TaTiMo₂P₄ (Pmm2, #25)
functional: r2SCAN+SOC
volume: 15 Å³/atom

AgCuPS₄ (I4̄, #82), -1.5% biaxial strain in the (001) plane
functional: DFT (PBEsol)
volume: 21 Å³/atom

KZn4P2As (P4/mmm)
functional: r2SCAN meta-GGA
volume: 21 Å³/atom

Sc3InN4 (I4/mmm), at 1.5 GPa
functional: r2SCAN meta-GGA
volume: 12 Å³/atom